Computed values

Q: What does TASK give for a V_N–2H complex near the Al2O3/GaN(0001) interface (Ga-face GaN(0001)/Al2O3, interface no. 1, 4.1 Å on the GaN side) (remark: one site in one model; one charge is only metastable; the same calculation in HSE06 missed its lab check)?
A: The Et − Ev (+2/+1), GaN is -0.72 eV.

Q: What does r2SCAN give for nitrogen vacancy near the Si3N4/GaN(1-100) interface (0.5 Å deep in GaN from interface 2, site coordinated by 3 Ga and 1 Si) (remark: one site in one model; includes a wider rearrangement of the stack; involves a charge at which the stack's own anions bond to each other; not converged with the cell's size; the same calculation in HSE06 missed its lab check)?
A: The Et − Ev (+3/+1), GaN is 0.76 eV.

Task: estimate the r2SCAN result for the Fe_Ga substitutional defect near the SiO2/GaN interface, polar-face model (Ga-face GaN(0001)/SiO2, interface no. 1, 3.2 Å on the GaN side) (remark: one site in one model; one charge is only metastable).
Answer: Et − Ev (+1/0), GaN -0.09 eV

Q: What does r2SCAN give for nitrogen vacancy near the Al2SiO5/GaN(0001) interface (d = 3.5 Å from interface 2 into GaN, (000-1) N-face of GaN abutting Al2SiO5, NN: 4 Ga) (remark: one site in one model; one charge is only metastable; the same calculation in HSE06 missed its lab check)?
A: The Et − Ev (+1/0), GaN is 2.60 eV, the Et − Ev (+1/-1), GaN is 2.56 eV and the Et − Ev (0/-1), GaN is 2.52 eV.

Task: estimate the HSE06 result for oxygen vacancy near the HfO2/GaN(0001) interface (interface 2 between GaN (N face, (000-1)) and amorphous HfO2, 1.9 Å into the HfO2, 2 Hf nearest neighbours) (remark: one site in one model; one charge is only metastable; this method missed its lab check).
Answer: Et − Ev (+1/0), GaN 3.37 eV, (+1/0) charge transition level below the CBM of GaN -0.16 eV, Fermi level above the amorphous HfO2 VBM at which charge states +1 and 0 have equal formation energy 4.15 eV, thermodynamic transition level (+1/0), energy below the conduction band minimum of amorphous HfO2 1.40 eV, Et − Ev (0/-1), GaN 3.46 eV and (0/-1) charge transition level below the CBM of GaN -0.25 eV

Q: What does r2SCAN give for an N vacancy near the heterointerface of Al0.25Ga0.75N grown pseudomorphically on GaN(0001) (1.0 Å into the Al0.25Ga0.75N from interface 1, the Ga face, (0001), of GaN against Al0.25Ga0.75N) (remark: one site in one model; one charge is only metastable; the same calculation in HSE06 missed its lab check)?
A: The Et − Ev (+3/+2), GaN is -0.06 eV, the Et − Ev (+3/+1), GaN is -0.08 eV, the Et − Ev (+2/+1), GaN is -0.09 eV, the Et − Ev (+1/0), GaN is 2.47 eV and the Et − Ev (0/-1), GaN is 2.63 eV.